Computed values

When the reaction O-H* + SiMe3Cl → O-SiMe3* + HCl (first ligand exchange) on (0001)-oriented α-Al<sub>2</sub>O<sub>3</sub> with a hydroxylated surface, 15.3 bridge-bonded OH per nm² (surface supercell of 1.37 nm²) is calculated with transition-state theory on ωB97M-V//r2SCAN+rVV10 (remark: r2SCAN+rVV10 missed its lab check on barriers; a lower path may exist), the common logarithm of the rate constant in s⁻¹ for the adsorbed reactant to cross the barrier at 100 °C is -10.6, the common logarithm of the rate constant in s⁻¹ for the adsorbed reactant to cross the barrier at 200 °C is -5.6, the common logarithm of the rate constant in s⁻¹ for the adsorbed reactant to cross the barrier at 300 °C is -2.4 and the common logarithm of the rate constant in s⁻¹ for the adsorbed reactant to cross the barrier at 400 °C is -0.1.
We ran transition-state theory on HSE06-D3(BJ)//r2SCAN+rVV10 on the reaction Hf(NEtMe)4 → HfC12H32N4(H)* (in which the surface's O-H bond parts, with what it took from the surface in brackets; Hf(NEtMe)4 = tetrakis(ethylmethylamido)hafnium) at a full inhibitor layer of butanethiol (bound by BuSH + OH* → C4H9S* + H2O; 3.3 per nm²) on amorphous HfO2 with 6.7 OH per nm² (1.19 nm² cell, gas at 10 Pa) (remark: not checked against measurements; from a constrained structure, not a true saddle; one patch of a glass that a learned potential made; the top may be a constrained point on the way into the layer; with estimated vibrations) and found that its Arrhenius activation energy E<sub>a</sub> with the adsorbed state as initial state, T = 250 °C is 0.57 eV, its lg(k/s⁻¹) for the reaction starting from the adsorbed state, 250 °C is 3.9, its log10 of the rate constant of the reverse reaction in s⁻¹ at 250 °C is 2.0 and its log₁₀ of the forward reaction rate per surface site (s⁻¹) at 250 °C, back reaction ignored is -5.0.